Calculated properties

Q: What does r2SCAN+rVV10 give for the reaction C2H2(g) → C2H2* (addition to dangling bonds; one C atom bonds to each site) at two neighbouring rebonded atoms at a step's foot (bare Si and bare Si) on clean Si(001)-2×1 with rebonded SB steps (4.73 nm² cell) (remark: this method missed its lab check on barriers; a barrierless path may exist; a higher saddle may lie on the way; a lower path may exist; a structure isn't fully relaxed; the saddle may be that of another motion; the steps were kept buckled, though a level form with spins is lower in some methods)?
A: The reverse activation barrier E_a(rev) is 2.51 eV.

Task: estimate the rev-vdW-DF2//r2SCAN+rVV10 result for the reaction O-SiH2(NHtBu)* + HCOOH → O-SiH2(O2CH)* + tBuNH2 (co-reactant's ligand exchange; following O-H* + SiH2(NHtBu)2 → O-SiH2(NHtBu)* + tBuNH2; the grafted Si is bonded to one O of the surface) on α-cristobalite SiO2(101) with 4.9 single silanols per nm² (1.63 nm² cell) (remark: r2SCAN+rVV10 missed its lab check on barriers; a barrierless path may exist; a higher saddle may lie on the way; a lower path may exist; the by-product is still bonded; the saddle covers only a later part of the step; the saddle covers only part of the step).
Answer: reverse barrier from the adsorbed products 0.01 eV